Simulation summary

Q: What does rMS-RPBEl give for the SrAg2InGa(010) surface in Imm2 (6.7 Å thin film)?
A: The work function φ is 3.6 eV.

Task: estimate the LDA result for a free-standing 2D crystal of PdZrWSe6 (remark: doubtful).
Answer: work function φ 5.7 eV

Q: What does HSE12s give for the VMo3(010) surface in Immm (6.5 Å thin film)?
A: The work function φ is 4.8 eV.

Q: What does PBEsol give for the Co3Si(311) surface in Pm-3m (10.4 Å thin film)?
A: The work function φ is 4.6 eV.

Task: estimate the HSE12 result for the (110) surface of LaCoPdP2 in P4/nmm (8.2 Å film).
Answer: work function φ 4.1 eV

Task: estimate the vdW-DF-C09 result for the SrLa2(10-11) surface in P-3m1 (18.6 Å thin film).
Answer: work function φ 1.7 eV

Task: estimate the HISS result for the (101) surface of Zr2TiZn3 in P4/mmm (9.2 Å film).
Answer: work function φ 3.8 eV

Q: What does LDA give for the NaRhS2(11-20) surface in P-3m1 (3.6 Å thin film) (remark: doubtful)?
A: The work function φ is 5.1 eV.

Task: estimate the optPBE-vdW result for a (010)-oriented film of Sc2Ni2Zn (~8 Å thick, indexed on the ordered crystal's axes, outermost Ni replaced by Co).
Answer: work function φ 4.0 eV

Q: What does HISS give for a free-standing 2D crystal of TaSn3S6Se2 in Pm (2L) (remark: doubtful)?
A: The work function φ is 5.5 eV.

Q: What does optPBE-vdW give for the Sc3As2S(10-10) surface in P-3m1 (13.1 Å thin film)?
A: The work function φ is 4.1 eV.

Task: estimate the HSE06 result for a free-standing 2D crystal of VPdTe4 (remark: doubtful).
Answer: work function φ 4.6 eV

Task: estimate the LDA result for a free-standing 2D crystal of ScIBr in P2_1/m (3L).
Answer: work function φ 3.5 eV

Task: estimate the r²SCAN result for the Nb3Pd(010) surface in Cmmm (8.7 Å thin film).
Answer: work function φ 4.3 eV

Task: estimate the vdW-DF-cx result for the (100) surface of Nb2W2Mo3 in C2/m (9.9 Å film).
Answer: work function φ 3.6 eV

Q: What does r²SCAN give for the V2NiSi2(001) surface in C2/m (22.8 Å thin film)?
A: The work function φ is 4.3 eV.